r2SCAN + spin-orbit coupling predicts that holes in MgSnTe2 [R-3m] (remark: The undoped crystal's own electrons and holes change the coefficient by 10 μV/K or more up to 10¹⁹ per cm³ at 300 K, up to 10²⁰ at 600 K and up to 10²⁰ at 900 K, and the second set's often at heavier doping and lower temperature too. Those values, of which some even have their sign reversed, hang on the overlap, and on giving electrons and holes the same relaxation time. r2SCAN can close a real gap. HSE06 gives these bands no gap) has a thermopower at 600 K for a doping level of 1e+18 cm⁻³ of -92 μV/K, a thermopower at 600 K for a doping level of 1e+19 cm⁻³ of -78 μV/K and a thermopower at 600 K for a doping level of 1e+20 cm⁻³ of 51 μV/K.
r2SCAN + spin-orbit coupling predicts that holes in HoAuSn [F-43m] (remark: The undoped crystal's own electrons and holes change the coefficient by 10 μV/K or more up to 10²⁰ per cm³ at 300 K, up to 10²⁰ at 600 K and up to 10²⁰ at 900 K, and the second set's often at heavier doping and lower temperature too. Those values, of which some even have their sign reversed, hang on the overlap, and on giving electrons and holes the same relaxation time. r2SCAN can close a real gap. In the DFT code and without spin-orbit coupling, HSE06 gives these bands a gap of 0.21 eV) has a thermopower at 600 K for a doping level of 1e+18 cm⁻³ of -40 μV/K, a thermopower at 600 K for a doping level of 1e+19 cm⁻³ of -32 μV/K, a thermopower at 600 K for a doping level of 1e+20 cm⁻³ of 45 μV/K and a thermopower at 600 K for a doping level of 1e+21 cm⁻³ of 47 μV/K.
r2SCAN + spin-orbit coupling gives electrons in the conduction band of LiNb₃O₈ (lithium triniobate) [P2₁/c] (remark: The electrons are so heavy that they may hop rather than move in bands, which the calculation assumes) a thermopower at 600 K for a doping level of 1e+18 cm⁻³ of -765 μV/K, a thermopower at 600 K for a doping level of 1e+19 cm⁻³ of -567 μV/K, a thermopower at 600 K for a doping level of 1e+20 cm⁻³ of -369 μV/K and a thermopower at 600 K for a doping level of 1e+21 cm⁻³ of -175 μV/K.
HSE06 + spin-orbit coupling gives positive charge carriers (holes) in RhV₃O₉ [C2/c] a thermopower at 600 K for a doping level of 1e+18 cm⁻³ of 751 μV/K, a thermopower at 600 K for a doping level of 1e+19 cm⁻³ of 552 μV/K, a thermopower at 600 K for a doping level of 1e+20 cm⁻³ of 353 μV/K and a thermopower at 600 K for a doping level of 1e+21 cm⁻³ of 147 μV/K.
HSE06 + spin-orbit coupling gives positive charge carriers (holes) in hexagonal calcium monoaluminate a thermopower at 600 K for a doping level of 1e+18 cm⁻³ of 730 μV/K, a thermopower at 600 K for a doping level of 1e+19 cm⁻³ of 532 μV/K, a thermopower at 600 K for a doping level of 1e+20 cm⁻³ of 334 μV/K and a thermopower at 600 K for a doping level of 1e+21 cm⁻³ of 145 μV/K.
r2SCAN + spin-orbit coupling predicts that holes in CaScAlSiO6 [C2] (remark: The holes are so heavy that they may hop rather than move in bands, which the calculation assumes) has a thermopower at 600 K for a doping level of 1e+18 cm⁻³ of 796 μV/K, a thermopower at 600 K for a doping level of 1e+19 cm⁻³ of 598 μV/K, a thermopower at 600 K for a doping level of 1e+20 cm⁻³ of 399 μV/K and a thermopower at 600 K for a doping level of 1e+21 cm⁻³ of 197 μV/K.
HSE06 + spin-orbit coupling predicts that positive charge carriers (holes) in B1 scandium mononitride has a thermopower at 600 K for a doping level of 1e+18 cm⁻³ of 582 μV/K, a thermopower at 600 K for a doping level of 1e+19 cm⁻³ of 385 μV/K, a thermopower at 600 K for a doping level of 1e+20 cm⁻³ of 198 μV/K and a thermopower at 600 K for a doping level of 1e+21 cm⁻³ of 63 μV/K.
r2SCAN + spin-orbit coupling gives electrons in rock-salt RbI [Fm-3m] a thermopower at 600 K for a doping level of 1e+18 cm⁻³ of -445 μV/K, a thermopower at 600 K for a doping level of 1e+19 cm⁻³ of -252 μV/K and a thermopower at 600 K for a doping level of 1e+20 cm⁻³ of -93 μV/K.
r2SCAN + spin-orbit coupling gives electrons in the conduction band of SrCa₃Ti₄O₁₂ [Pm] a thermopower at 600 K for a doping level of 1e+18 cm⁻³ of -719 μV/K, a thermopower at 600 K for a doping level of 1e+19 cm⁻³ of -521 μV/K, a thermopower at 600 K for a doping level of 1e+20 cm⁻³ of -326 μV/K and a thermopower at 600 K for a doping level of 1e+21 cm⁻³ of -149 μV/K.
HSE06 + spin-orbit coupling gives holes in Ag3Sn2Si3P6 [I-43m] a thermopower at 600 K for a doping level of 1e+18 cm⁻³ of 78 μV/K, a thermopower at 600 K for a doping level of 1e+19 cm⁻³ of 433 μV/K, a thermopower at 600 K for a doping level of 1e+20 cm⁻³ of 284 μV/K and a thermopower at 600 K for a doping level of 1e+21 cm⁻³ of 71 μV/K.
HSE06 + spin-orbit coupling predicts that positive charge carriers (holes) in Nowotny–Juza lithium zinc arsenide has a thermopower at 600 K for a doping level of 1e+18 cm⁻³ of 544 μV/K, a thermopower at 600 K for a doping level of 1e+19 cm⁻³ of 349 μV/K, a thermopower at 600 K for a doping level of 1e+20 cm⁻³ of 177 μV/K and a thermopower at 600 K for a doping level of 1e+21 cm⁻³ of 69 μV/K.
r2SCAN + spin-orbit coupling predicts that positive charge carriers (holes) in ScO₂ (scandium dioxide) [C2/m] has a thermopower at 600 K for a doping level of 1e+18 cm⁻³ of 805 μV/K, a thermopower at 600 K for a doping level of 1e+19 cm⁻³ of 606 μV/K, a thermopower at 600 K for a doping level of 1e+20 cm⁻³ of 408 μV/K and a thermopower at 600 K for a doping level of 1e+21 cm⁻³ of 216 μV/K.
HSE06 + spin-orbit coupling gives positive charge carriers (holes) in CaAl2Si2-type BaMg₂As₂ [P3̄m1] a thermopower at 600 K for a doping level of 1e+18 cm⁻³ of 592 μV/K, a thermopower at 600 K for a doping level of 1e+19 cm⁻³ of 395 μV/K, a thermopower at 600 K for a doping level of 1e+20 cm⁻³ of 212 μV/K and a thermopower at 600 K for a doping level of 1e+21 cm⁻³ of 89 μV/K.
HSE06 + spin-orbit coupling gives electrons in the conduction band of austinite calcium zinc arsenate hydroxide a thermopower at 600 K for a doping level of 1e+18 cm⁻³ of -470 μV/K, a thermopower at 600 K for a doping level of 1e+19 cm⁻³ of -275 μV/K and a thermopower at 600 K for a doping level of 1e+20 cm⁻³ of -108 μV/K.
r2SCAN + spin-orbit coupling predicts that electrons in the conduction band of Pt₂S₃ (platinum sesquisulfide) [R3̄m] (remark: The undoped crystal's own electrons and holes change the coefficient by 10 μV/K or more up to 10²¹ per cm³ at 300 K, up to 10²¹ at 600 K and up to 10²¹ at 900 K, and the second set's often at heavier doping and lower temperature too. Those values, of which some even have their sign reversed, hang on the overlap, and on giving electrons and holes the same relaxation time. r2SCAN can close a real gap. HSE06 gives these bands no gap) has a thermopower at 600 K for a doping level of 1e+18 cm⁻³ of 18 μV/K, a thermopower at 600 K for a doping level of 1e+19 cm⁻³ of 18 μV/K, a thermopower at 600 K for a doping level of 1e+20 cm⁻³ of 18 μV/K and a thermopower at 600 K for a doping level of 1e+21 cm⁻³ of 20 μV/K.
HSE06 + spin-orbit coupling gives electrons in the conduction band of Ca₃Al₂As₄ [C2/c] a thermopower at 600 K for a doping level of 1e+18 cm⁻³ of -625 μV/K, a thermopower at 600 K for a doping level of 1e+19 cm⁻³ of -427 μV/K, a thermopower at 600 K for a doping level of 1e+20 cm⁻³ of -239 μV/K and a thermopower at 600 K for a doping level of 1e+21 cm⁻³ of -107 μV/K.
r2SCAN + spin-orbit coupling predicts that positive charge carriers (holes) in Ga₂SnTe [I4̄2d] (remark: The undoped crystal's own electrons and holes change the coefficient by 10 μV/K or more up to 10¹⁹ per cm³ at 600 K and up to 10¹⁹ at 900 K, and the second set's often at heavier doping and lower temperature too. Those values, of which some even have their sign reversed, hang on the gap, and on giving electrons and holes the same relaxation time. r2SCAN usually makes a gap too narrow. HSE06 gives these bands a gap of 0.56 eV) has a thermopower at 600 K for a doping level of 1e+18 cm⁻³ of 55 μV/K, a thermopower at 600 K for a doping level of 1e+19 cm⁻³ of 308 μV/K, a thermopower at 600 K for a doping level of 1e+20 cm⁻³ of 154 μV/K and a thermopower at 600 K for a doping level of 1e+21 cm⁻³ of 66 μV/K.
r2SCAN + spin-orbit coupling predicts that positive charge carriers (holes) in BaPdO₃ [P6₃mc] has a thermopower at 600 K for a doping level of 1e+18 cm⁻³ of 817 μV/K, a thermopower at 600 K for a doping level of 1e+19 cm⁻³ of 618 μV/K, a thermopower at 600 K for a doping level of 1e+20 cm⁻³ of 420 μV/K and a thermopower at 600 K for a doping level of 1e+21 cm⁻³ of 220 μV/K.
HSE06 + spin-orbit coupling gives electrons in the conduction band of Sr₅CaO₆ [C2/m] a thermopower at 600 K for a doping level of 1e+18 cm⁻³ of -607 μV/K, a thermopower at 600 K for a doping level of 1e+19 cm⁻³ of -409 μV/K, a thermopower at 600 K for a doping level of 1e+20 cm⁻³ of -218 μV/K and a thermopower at 600 K for a doping level of 1e+21 cm⁻³ of -66 μV/K.
r2SCAN + spin-orbit coupling gives positive charge carriers (holes) in AgCd₂GaTe₄ [I4̄2m] (remark: The undoped crystal's own electrons and holes change the coefficient by 10 μV/K or more up to 10¹⁸ per cm³ at 900 K, and the second set's often at heavier doping and lower temperature too. Those values hang on the gap, and on giving electrons and holes the same relaxation time. r2SCAN usually makes a gap too narrow. HSE06 gives these bands a gap of 1.18 eV) a thermopower at 600 K for a doping level of 1e+18 cm⁻³ of 556 μV/K, a thermopower at 600 K for a doping level of 1e+19 cm⁻³ of 361 μV/K, a thermopower at 600 K for a doping level of 1e+20 cm⁻³ of 184 μV/K and a thermopower at 600 K for a doping level of 1e+21 cm⁻³ of 65 μV/K.
r2SCAN + spin-orbit coupling gives electrons in marcasite FeTe2 [Pnnm] (remark: The undoped crystal's own electrons and holes change the coefficient by 10 μV/K or more up to 10¹⁹ per cm³ at 600 K and up to 10²⁰ at 900 K, and the second set's often at heavier doping and lower temperature too. Those values, of which some even have their sign reversed, hang on the gap, and on giving electrons and holes the same relaxation time. r2SCAN usually makes a gap too narrow) a thermopower at 600 K for a doping level of 1e+18 cm⁻³ of 83 μV/K, a thermopower at 600 K for a doping level of 1e+19 cm⁻³ of -416 μV/K, a thermopower at 600 K for a doping level of 1e+20 cm⁻³ of -361 μV/K and a thermopower at 600 K for a doping level of 1e+21 cm⁻³ of -198 μV/K.
r2SCAN + spin-orbit coupling gives electrons in the conduction band of ZnScGaO₄ [R3m] a thermopower at 600 K for a doping level of 1e+18 cm⁻³ of -455 μV/K, a thermopower at 600 K for a doping level of 1e+19 cm⁻³ of -261 μV/K and a thermopower at 600 K for a doping level of 1e+20 cm⁻³ of -99 μV/K.
HSE06 + spin-orbit coupling predicts that electrons in the conduction band of InAl₂Sb₃ [Cc] has a thermopower at 600 K for a doping level of 1e+18 cm⁻³ of -593 μV/K, a thermopower at 600 K for a doping level of 1e+19 cm⁻³ of -396 μV/K, a thermopower at 600 K for a doping level of 1e+20 cm⁻³ of -215 μV/K and a thermopower at 600 K for a doping level of 1e+21 cm⁻³ of -88 μV/K.
HSE06 + spin-orbit coupling gives electrons in the conduction band of PbNb₃S₆ [P6₃/mcm] a thermopower at 600 K for a doping level of 1e+18 cm⁻³ of 23 μV/K, a thermopower at 600 K for a doping level of 1e+19 cm⁻³ of 23 μV/K, a thermopower at 600 K for a doping level of 1e+20 cm⁻³ of 24 μV/K and a thermopower at 600 K for a doping level of 1e+21 cm⁻³ of 32 μV/K.
r2SCAN + spin-orbit coupling gives electrons in the conduction band of monoclinic silicon diphosphate a thermopower at 600 K for a doping level of 1e+18 cm⁻³ of -503 μV/K, a thermopower at 600 K for a doping level of 1e+19 cm⁻³ of -308 μV/K and a thermopower at 600 K for a doping level of 1e+20 cm⁻³ of -132 μV/K.
r2SCAN + spin-orbit coupling gives positive charge carriers (holes) in Rb₄CaBr₆ [R3̄c] (remark: The holes are so heavy that they may hop rather than move in bands, which the calculation assumes) a thermopower at 600 K for a doping level of 1e+18 cm⁻³ of 738 μV/K, a thermopower at 600 K for a doping level of 1e+19 cm⁻³ of 540 μV/K, a thermopower at 600 K for a doping level of 1e+20 cm⁻³ of 343 μV/K and a thermopower at 600 K for a doping level of 1e+21 cm⁻³ of 158 μV/K.
HSE06 + spin-orbit coupling gives electrons in the conduction band of Sr₂Ca(BO₃)₂ [C2/m] a thermopower at 600 K for a doping level of 1e+18 cm⁻³ of -515 μV/K, a thermopower at 600 K for a doping level of 1e+19 cm⁻³ of -319 μV/K and a thermopower at 600 K for a doping level of 1e+20 cm⁻³ of -140 μV/K.
r2SCAN + spin-orbit coupling predicts that electrons in the conduction band of β-tellurium(I) iodide (remark: The undoped crystal's own electrons and holes change the coefficient by 10 μV/K or more up to 10¹⁹ per cm³ at 900 K, and the second set's often at heavier doping and lower temperature too. Those values hang on the gap, and on giving electrons and holes the same relaxation time. r2SCAN usually makes a gap too narrow. HSE06 gives these bands a gap of 1.11 eV) has a thermopower at 600 K for a doping level of 1e+18 cm⁻³ of -570 μV/K, a thermopower at 600 K for a doping level of 1e+19 cm⁻³ of -377 μV/K, a thermopower at 600 K for a doping level of 1e+20 cm⁻³ of -182 μV/K and a thermopower at 600 K for a doping level of 1e+21 cm⁻³ of -42 μV/K.
r2SCAN + spin-orbit coupling gives electrons in the conduction band of LiY(BH₄)₄ (lithium yttrium borohydride) [P4̄2m] a thermopower at 600 K for a doping level of 1e+18 cm⁻³ of -742 μV/K, a thermopower at 600 K for a doping level of 1e+19 cm⁻³ of -544 μV/K, a thermopower at 600 K for a doping level of 1e+20 cm⁻³ of -346 μV/K and a thermopower at 600 K for a doping level of 1e+21 cm⁻³ of -151 μV/K.
HSE06 + spin-orbit coupling gives positive charge carriers (holes) in ZnSnSbAs [Cc] a thermopower at 600 K for a doping level of 1e+18 cm⁻³ of 443 μV/K, a thermopower at 600 K for a doping level of 1e+19 cm⁻³ of 267 μV/K and a thermopower at 600 K for a doping level of 1e+20 cm⁻³ of 133 μV/K.
r2SCAN + spin-orbit coupling gives holes in ilmenite CdTiO3 [R-3] a thermopower at 600 K for a doping level of 1e+18 cm⁻³ of 842 μV/K, a thermopower at 600 K for a doping level of 1e+19 cm⁻³ of 644 μV/K, a thermopower at 600 K for a doping level of 1e+20 cm⁻³ of 445 μV/K and a thermopower at 600 K for a doping level of 1e+21 cm⁻³ of 247 μV/K.
r2SCAN + spin-orbit coupling gives electrons in TlBr2 [Pnna] a thermopower at 600 K for a doping level of 1e+18 cm⁻³ of -552 μV/K, a thermopower at 600 K for a doping level of 1e+19 cm⁻³ of -357 μV/K, a thermopower at 600 K for a doping level of 1e+20 cm⁻³ of -188 μV/K and a thermopower at 600 K for a doping level of 1e+21 cm⁻³ of -75 μV/K.